Computed values

r²SCAN gives Sc2Zr3Ti3P4 (space group Pmm2) a DOS within ~0.4 eV of E_F of 0.663 states/eV per atom.
r²SCAN predicts that the (110) facet of tetragonal MnBiO4 (space group I4_1/amd, No. 141) (10.2 Å film) has an average nearest-neighbour interatomic distance of 1.791 angstrom, a vertical distance between the film's topmost and bottommost nuclei of 9.423 angstrom and a shortest interatomic distance of 1.629 angstrom.
HSE12s predicts that tetragonal CsCo2S2 (space group I4/mmm, No. 139) has a largest local magnetic moment (spin contribution) of 2.345 Bohr magnetons.
PBEsol+DMFT predicts that a (10-10) film of IrPt2 (about 12 Å thick ({211} on the underlying cubic axes), with Ni for the outermost Pt) has a maximum dynamically screened moment of a d shell in the paramagnetic state of 0.558 Bohr magnetons, a largest instantaneous d-electron local moment of 1.060 Bohr magnetons and a quasiparticle mass enhancement of 1.304.
r²SCAN+SOC gives the (010) facet of orthorhombic GaAl2B2N5 (space group Imm2, No. 44) (21.4 Å film) a surface energy of 3.00 J m⁻².
AK13 gives a substitutional Ga impurity at the Zn site (site 2 of 8) in trigonal ordered ZnS0.375Se0.5Te0.125 (space group P3m1, No. 156) (1 in 24) a computed maximum gap around the Fermi energy of 1.116 eV and a computed energy gap between occupied and unoccupied states of 0.000 eV.
HSE gives a neutral N interstitial defect in tetragonal Sr2AuIn7 (space group P4mm, No. 99) (30-atom cell, from the pure elements) (remark: doubtful: it includes the strain energy of another functional's geometry) an E_f of 1.11 eV.
GGA-PBEsol gives a substitutional S impurity at the Te site (next to 3 La, 1 Sc and 2 Y) in triclinic La3Y2ScTe6 (space group P-1, No. 2) (1 in 18) a DOS within ~0.4 eV of E_F of 0.638 states/eV per atom.
BEEF-vdW predicts that a substitutional Sb impurity at the W site (site 1 of 3) in trigonal TaW3S5Se3 (space group P3m1, No. 156) (1 in 9) (remark: doubtful: it includes the strain energy of another functional's geometry) has a ΔE_sub of 4.16 eV.
r²SCAN+SOC gives neutral Ga on the Ba site in hexagonal BaAu3Ga2 (space group P6/mmm, No. 191) (36-atom cell, from the pure elements) (remark: doubtful: it includes the strain energy of another functional's geometry) an E_f of 2.64 eV.
r²SCAN predicts that the (110) facet of tetragonal ScZr4Cu (space group P4/mmm, No. 123) (8.9 Å film) has a DOS within ~0.2 eV of E_F of 1.321 states/eV per atom.
HSE predicts that a two-dimensional (2D) nanosheet of SrGe2I6 has a conduction band minimum below the vacuum level of 3.42 eV.
r²SCAN+D3(BJ)-ATM gives the (100) facet of orthorhombic La3Cu2Sn2 (space group Immm, No. 71) (4.4 Å film) a total magnetic moment per atom of 0.12 μB per atom.
SevenNet-0 (machine-learned potential) gives triclinic Cs4IrS3O (space group P1, No. 1) (remark: not the ground state) a polycrystalline transverse sound velocity of 1.159 km/s and a Debye temperature from elastic wave velocities of 118.9 K.
GGA-PBEsol gives a substitutional Cr impurity at the Sn site in stannite silver zinc tin sulfide (1 in 4) a net spin magnetic moment per cell of 1.928 Bohr magnetons and a largest local magnetic moment (spin contribution) of 1.918 Bohr magnetons.
r²SCAN predicts that the (100) facet of tetragonal FeIr2Ni (space group I-4m2, No. 119) (5.5 Å film) (remark: doubtful) has a work function of 5.06 eV.